DFT results

Crystal  Space group  Method  Result
LiCa₃SbO₆  R3̄c  DFT (r2SCAN)  average QTAIM charge of Li 0.90 e; average QTAIM charge of Ca 1.59 e; average QTAIM charge of Sb 3.00 e; average QTAIM charge of O -1.45 e
C₁₂H₁₀CuIN₆  P1̄  hybrid DFT (HSE06)  calculated energy gap 2.27 eV
PtRuO₄  P2₁/c  hybrid DFT (HSE06)  calculated energy gap 1.66 eV
Au4In2Ga  Cmcm  DFT (r2SCAN)  unscreened Drude ħω_p 5.23 eV; minimum unscreened plasma energy over polarizations 4.59 eV; ħω of the lowest plasmon 8.39 eV; Q_LSP (−ε′/ε″) at 633 nm 1.1; solar absorptance of an opaque sample 23 %; daylight transmittance of a 10 nm film 24 %
Cs₃ReF₈  P6₃mc  DFT (r2SCAN)  E_f -2.80 eV atom⁻¹
SrLa₅Se₈  I4̄  r2SCAN+rVV10  elastic modulus c11 119 GPa; elastic modulus c12 37.1 GPa; elastic modulus c13 41.0 GPa; elastic modulus c33 120 GPa; elastic modulus c44 29.3 GPa; elastic modulus c66 26.3 GPa
PdCu₂Zn₄  I4/mmm  DFT (r2SCAN)  Fermi-level density of states 0.30 per eV per atom
Cu₄Zn₃Al  I4/mmm  DFT (r2SCAN)  reflectance at a wavelength of 450 nm 55 %; reflectance at a wavelength of 550 nm 43 %; reflectance at a wavelength of 633 nm 67 %; reflectance at a wavelength of 650 nm 77 %
eitelite Na₂Mg(CO₃)₂  -  DFT (r2SCAN)  splitting of the top two valence bands 0.07 eV
Rb₂PbNiCl₆  Fm3̄m  hybrid DFT (HSE06)  largest absolute integrated magnetization in any Ni atomic sphere 1.67 μB
RbSeO3F  Pnma  hybrid DFT (HSE06)  calculated energy gap 5.67 eV
SrPd2InGe  P4/nmm  DFT (r2SCAN)  closest Pd–Ge contact distance 2.50 angstrom; closest Pd–In contact distance 2.78 angstrom; closest Sr–Pd contact distance 3.36 angstrom